{"compound": "orthorhombic Co₃TiO₈", "space_group": "No. 71", "system": "(011)-oriented surface", "method": "DFT (r2SCAN)", "surface energy [J/m2]": 1.26}
{"compound": "LiAgSe2", "space_group": "P21/c", "system": "(120) surface", "method": "r2SCAN+rVV10", "surface energy [J/m2]": 0.44}
{"compound": "tetragonal MgVO₂", "space_group": "No. 123", "system": "(001)-oriented surface", "method": "r2SCAN+U", "remark": "may be polar", "surface energy [J/m2]": 1.34}
{"compound": "cubic La₃BiSe₃", "space_group": "No. 221", "system": "(110)-oriented surface", "method": "r2SCAN+rVV10", "remark": "may be polar", "surface energy [J/m2]": 0.90}
{"compound": "GaSiPN4", "space_group": "R3", "system": "(10-11) surface", "method": "DFT (r2SCAN)", "remark": "may be polar", "surface energy [J/m2]": 2.61}
{"compound": "monoclinic Nb₅TcNi₂B₆", "space_group": "No. 8", "system": "(201̄)-oriented surface, no spin", "method": "DFT (PBEsol)", "surface energy [J/m2]": 3.53}
{"compound": "rhombohedral Ba₂SnWO₆", "space_group": "No. 148", "system": "(0001)-oriented surface", "method": "DFT (r2SCAN)", "remark": "perhaps lowered by a distortion", "surface energy [J/m2]": 0.28}
{"compound": "orthorhombic tantalum monoboride", "space_group": "No. 63", "system": "(010)-oriented surface", "method": "DFT (r2SCAN)", "surface energy [J/m2]": 3.39}
{"compound": "trigonal RbAuZn", "space_group": "No. 164", "system": "(112̄0)-oriented surface", "method": "DFT-LDA", "surface energy [J/m2]": 0.54}
{"compound": "monoclinic Mo₄C₃", "space_group": "No. 12", "system": "(201)-oriented surface", "method": "DFT-LDA", "surface energy [J/m2]": 2.31}
{"compound": "Zn2ScAlO5", "space_group": "P63/mmc", "system": "(20-21) surface", "method": "DFT (r2SCAN)", "remark": "may be polar", "surface energy [J/m2]": 1.34}
{"compound": "cubic UCo", "space_group": "No. 199", "system": "(211)-oriented surface, no spin", "method": "DFT (r2SCAN)", "surface energy [J/m2]": 2.21}
{"compound": "tetragonal thallium bismuth selenide", "space_group": "No. 123", "system": "(210)-oriented surface", "method": "r2SCAN+rVV10", "remark": "perhaps lowered by a distortion", "surface energy [J/m2]": 0.27}
{"compound": "monoclinic KTlRe₂O₈", "space_group": "No. 4", "system": "(110)-oriented surface", "method": "DFT (r2SCAN)", "surface energy [J/m2]": 0.13}
{"compound": "tetragonal PtGa₅", "space_group": "No. 140", "system": "(100)-oriented surface", "method": "DFT (r2SCAN)", "surface energy [J/m2]": 0.82}
{"compound": "Y4C5", "space_group": "Pbam", "system": "(100) surface", "method": "DFT (r2SCAN)", "surface energy [J/m2]": 1.39}
{"compound": "trigonal Cu₂Mg₂CdTe₄", "space_group": "No. 164", "system": "(101̄2)-oriented surface", "method": "r2SCAN+rVV10", "surface energy [J/m2]": 0.40}
{"compound": "Ta9Os8AuSn3Sb6", "space_group": "P31m", "system": "(2-1-14) surface", "method": "DFT (r2SCAN)", "remark": "may be polar", "surface energy [J/m2]": 2.13}
{"compound": "cubic In₃Br₄", "space_group": "No. 221", "system": "(111)-oriented surface", "method": "r2SCAN+rVV10", "remark": "perhaps lowered by a distortion", "surface energy [J/m2]": 0.13}
{"compound": "trigonal NiPd₃O₈", "space_group": "No. 164", "system": "(0001)-oriented surface, no spin", "method": "DFT (r2SCAN)", "surface energy [J/m2]": 0.05}
{"compound": "tetragonal NH₄WO₃", "space_group": "No. 115", "system": "(100)-oriented surface", "method": "DFT (r2SCAN)", "surface energy [J/m2]": 0.79}
{"compound": "orthorhombic Cs₂Te₂S", "space_group": "No. 62", "system": "(111)-oriented surface", "method": "r2SCAN+rVV10", "surface energy [J/m2]": 0.28}
{"compound": "monoclinic BaSnIr₂O₆", "space_group": "No. 12", "system": "(001)-oriented surface", "method": "DFT (r2SCAN)", "surface energy [J/m2]": 0.74}
{"compound": "cubic indium(I) chloride", "space_group": "No. 225", "system": "(311)-oriented surface", "method": "r2SCAN+rVV10", "remark": "perhaps lowered by a distortion", "surface energy [J/m2]": 0.11}
{"compound": "Sr4Ag2HgCd3V6O24", "space_group": "C2/c", "system": "(110) surface", "method": "DFT (r2SCAN)", "remark": "perhaps lowered by a distortion", "surface energy [J/m2]": 0.89}
{"compound": "orthorhombic selenium dioxide", "space_group": "No. 33", "system": "(010)-oriented surface", "method": "r2SCAN+rVV10", "surface energy [J/m2]": 0.30}
{"compound": "trigonal YZr₂N₃", "space_group": "No. 164", "system": "(011̄2)-oriented surface", "method": "DFT (r2SCAN)", "surface energy [J/m2]": 1.45}
{"compound": "monoclinic Y₃HfInAlSi₄", "space_group": "No. 6", "system": "(100)-oriented surface", "method": "DFT (r2SCAN)", "surface energy [J/m2]": 1.04}
{"compound": "trigonal DyCu₂BS₄", "space_group": "No. 152", "system": "(101̄4)-oriented surface", "method": "DFT (r2SCAN)", "surface energy [J/m2]": 0.52}
{"compound": "Ca2LaGeN", "space_group": "P4/mbm", "system": "(001) surface", "method": "DFT (r2SCAN)", "surface energy [J/m2]": 0.97}
{"compound": "Ga4Zr3O12", "space_group": "C2/m", "system": "(201) surface", "method": "DFT (r2SCAN)", "surface energy [J/m2]": 0.99}
{"compound": "monoclinic Na₂InAlSn₄", "space_group": "No. 9", "system": "(101̄)-oriented surface", "method": "r2SCAN+rVV10", "remark": "perhaps lowered by a distortion", "surface energy [J/m2]": 0.69}